## Ba(N3)Br (P21/m)
HISS results
theoretical band gap by HISS: 5.67 eV
theoretical excess of the least direct gap over the band gap by HISS: 0.02 eV

## Sb2O2ICl (P-1)
HISS results
theoretical band gap by HISS: 3.26 eV
theoretical excess of the least direct gap over the band gap by HISS: 0.00 eV